When an iodine interstitial defect in Ni3Al in Pm-3m (another low site, I takes a site of Al and pushes that atom out, I next to 11 Ni, one Al atom moved from its own site to a site of Ni, host Ni displaced off the lattice sites, 0.32 Å from the nearest ideal Al site) is calculated with PBEsol on rescaled r²SCAN geometries (remark: not checked against measurements; run without spin, though r2SCAN would give the crystal moments; the lowest interstitial has a host atom off its site, which may take a high barrier to reach; the small cell strains the interstitial, raising its energy), the relative energy (above r2SCAN's most stable site, which has I next to 12 Ni, one Al atom moved from its own site to a site of Ni, host Ni displaced off the lattice sites; without zero-point energy) is 0.05 eV. When a bromine interstitial defect in IrSi in Pnma (Br in another low-energy site, 4×Ir + 5×Si coordination, host Si and Ir moved off the lattice sites, 1.07 Å away from the nearest ideal Ir site) is calculated with r²SCAN+rVV10 on rescaled r²SCAN geometries (remark: not checked against measurements; the lowest interstitial has a host atom off its site, which may take a high barrier to reach; the small cell strains the interstitial, raising its energy), the relative energy (above r2SCAN's most stable site, which has Br next to 6 Ir and 3 Si, host Si displaced off the lattice sites; without zero-point energy) is 0.08 eV. We ran r2SCAN on a boron interstitial defect in Ni2Al3 in P-3m1 (other low-energy configuration (not the ground-state site), B next to 3 Ni and 4 Al, Al host atoms pushed off lattice sites, d = 1.22 Å to nearest ideal Al site) (remark: not checked against measurements; the lowest interstitial has a host atom off its site, which may take a high barrier to reach) and found that its relative energy (above r2SCAN's most stable site, which has B next to 8 Al and 3 Ni, host Ni displaced off the lattice sites; without zero-point energy) is 0.14 eV. We ran r²SCAN+rVV10 on rescaled r²SCAN geometries on a helium interstitial defect in TiAlN2 in I41/amd (a further low-energy site, He surrounded by 1 Al and 2 N, offset 0.95 Å from the closest undisplaced Al position) (remark: not checked against measurements) and found that its relative energy (above r2SCAN's most stable site, which has He next to 2 Ti and 4 N and 2 Al; without zero-point energy) is 0.03 eV. We ran r²SCAN+rVV10 on rescaled r²SCAN geometries on a chlorine interstitial defect in MoSi2 in I4/mmm (another low-energy configuration, substitutional Cl on the Si sublattice with the ejected Si left off-lattice, Cl with 5 Mo and 5 Si neighbors and 0.22 Å from the closest Si site of the perfect crystal) (remark: not checked against measurements) and found that its relative energy (above r2SCAN's most stable site, which has Cl next to 2 Mo and 6 Si; without zero-point energy) is 0.09 eV. When interstitial O in Mo2C in Pbcn (another low site, O next to 4 Mo and 3 C, 1.54 Å from the nearest ideal Mo site) is calculated with PBEsol on rescaled r²SCAN geometries (remark: not checked against measurements; the lowest interstitial has a host atom off its site, which may take a high barrier to reach), the relative energy (above r2SCAN's most stable site, which has O next to 4 Mo, host C displaced off the lattice sites; without zero-point energy) is 0.12 eV.